Simulation summary

We ran r2SCAN on interstitial H in amorphous InGaZnO4 of low density (5.24 g/cm³) (168-atom sample no. 7, Fermi level at the conduction band minimum, against ½H2) (remark: a learned potential made the glass; not checked against measurements; includes a lasting rearrangement of the glass) and found that its lowest formation energy over all sites for a hydroxyl next to two trapped electrons at charge -1 is -0.49 eV.